Simulation summary

Formula; Symmetry; Case; Method; Surface formation energy [J/m2]
cesium hexafluoroaurate (CsAuF6); R-3m; (11-20) facet, 16.1 Å film; r2SCAN; 0.09
(001) Sr5Ca2 surface; C2/c; 5.3 Å film; PET-OMAD-S (machine-learned potential); 0.42